{"compound": "cubic Li2O(111)/tetragonal Bi2O2Se(112) stack", "method": "r²SCAN+rVV10 with HSE06 band edges", "valence band offset of the film with respect to the substrate [eV]": -0.87}
{"compound": "cubic AlAs(100)/cubic ZnSe(100) stack, lattice match 2", "method": "HSE", "remark": "this method missed its lab check", "conduction band offset of the film with respect to the substrate [eV]": -0.19}
{"compound": "rhombohedral SrSn2As2(0001) contact on hexagonal Ba4Ta2O9(0001)", "method": "r²SCAN+rVV10 with HSE06 band edges", "remark": "this method failed a lab check: a barrier's change between two metals on one substrate", "electron Schottky barrier [eV]": 4.44, "hole Schottky barrier [eV]": 1.16}
{"compound": "CoAl(110) on SrF2(110) (fluorite structure)", "method": "r²SCAN+rVV10", "remark": "this method failed a lab check: a work of adhesion's change between two substrates", "work of separation W_sep [J m-2]": 0.54, "min(W_sep, 2γ_metal) [J m-2]": 0.54, "wetting angle [deg]": 143}
{"compound": "Fe interstitial at the abrupt Si(001)/SiO2 interface", "system": "1.69·10¹⁴ at./cm²", "method": "HSE", "remark": "energies inside the oxide are probably several eV too high; an idealized interface; this method failed its lab check", "ΔE (main interface site → interstitial site in Si interior) [eV]": -0.17, "E(interstitial at interface) − E(main interface site) [eV]": 0.00, "energy of an interstitial in SiO2 away from the interface, relative to the main interface site [eV]": 1.91}
{"compound": "NbTa on amorphous HfO2", "method": "r²SCAN", "remark": "a learned potential made the glass; this method failed a lab check: effective work function on HfO₂", "gate electrode EWF [eV]": 3.721}
{"compound": "Ga/ZnS(001) contact", "method": "r²SCAN", "specific interface energy γi [J m-2]": 0.40}
{"compound": "SiAs2 (2L)", "method": "r²SCAN+rVV10", "ideal work of separation [J m-2]": 0.295, "shear stiffness [GPa/nm]": 14.1, "interlayer gap between outermost atomic planes [angstrom]": 1.445}